Formula  Space group  System  Functional  Surface formation energy [J/m²]
ordered In0.5Al0.5N  Pna2_1, #33  (210) face  r2SCAN meta-GGA  1.90
Mo3Ir  Pm-3n, #223  (221) face  r2SCAN meta-GGA  3.06
SrCa4(PO4)3F  P63  (11-20) surface  r2SCAN meta-GGA  0.92
Zr2Ta2C3  R-3m, #166  (10-17) face  r2SCAN meta-GGA  2.02
Ca2CeO4  Pbam, #55  (111) face  r2SCAN meta-GGA  0.97
calcium ferrite-type SrIn2O4  -  (101) face  r2SCAN+rVV10  1.60
SrGeOSe2  P2_12_12_1, #19  (100) face  r2SCAN+rVV10  0.65
TlMn2Cl6  P-31m  (11-20) surface  r2SCAN+U+rVV10  0.35
TaW  Cmmm  (001) surface  r2SCAN+rVV10  3.44
Ti4V3Mn5  Amm2  (101) surface  r2SCAN meta-GGA  2.42
Ca3Ir4Ge4  I-43m, #217  (411) face  r2SCAN meta-GGA  1.38
Hf2Mo2C3  C2/m, #12  (101) face  r2SCAN meta-GGA  2.22
Y5Al2Te2  Cmce  (100) surface  r2SCAN meta-GGA  0.45
La2ZnPdO6  P2_1/c, #14  (11-3) face  r2SCAN meta-GGA  1.34
HfZr2N4  Cmcm, #63  (001) face  r2SCAN meta-GGA  1.30
Rb2Sc2In2O7  P-31m, #162  (10-10) face  r2SCAN meta-GGA  0.96